optB86b-vdW predicts that Fe₂UP₂ (P4/nmm) (+1.5% biaxial strain in the (001) plane, other dimensions held) has a magnetization M of 0.06 μ_B/atom.
MS1 gives W2VCr2N5 (R3m) (remark: doubtful) a DOS within ~0.2 eV of EF of 0.385 states/eV per atom, a spin polarisation of the electronic states near the Fermi level of -23.09 % and a maximum local spin moment of 2.675 μ_B.
r2SCAN gives MnRh2Se4 (C2/m) (on the lattice of CoRh2Se4) a magnetization M of 0.71 μ_B/atom.
r2SCAN+SOC predicts that PoSe₃ (Im3̄m) (+1.5% biaxial strain in the (001) plane) has a DOS within ~0.2 eV of EF of 0.531 states/eV per atom and a ⟨vF⟩ of 11.05 10⁵ m/s.
WC predicts that Pt2Cu2Ga (R-3m) has a DOS within ~0.2 eV of EF of 0.555 states/eV per atom.
SevenNet-0 (machine-learned potential) predicts that Al₂GeSe (I4̄2d) (-1.6% biaxial strain in the (001) plane) has an average volume per atom of 23.5 Å^3/atom.
HSE06 gives ThCr2Si2-type Pd₂BaAs₂ (at 1.5 GPa) an average volume per atom of 20.5 Å^3/atom.
AM05 gives ZrRhAl5 (P4/mmm) an average volume per atom of 16.7 Å^3/atom.
HSEsol gives ordered AuAlSe₀.₅S₁.₅ (C2) a computed E_gap of 2.52 eV.
SOGGA11 predicts that C28H15N5 (P-1) (remark: doubtful: so small a gap may close between the k-points) has a computed E_gap of 0.02 eV.
BEEF-vdW predicts that InAg₂Sc₃ (P4/mmm) has an average volume per atom of 21.4 Å^3/atom.
r2SCAN predicts that La2TaNbO8 (P2) (+2.25% shear strain between [100] and [010]) has a reciprocal of the direction-averaged inverse hole effective mass of 1.953 mₑ, an E_strained − E_unstrained of 1.277 meV per atom and a shearing stress of 1.317 GPa.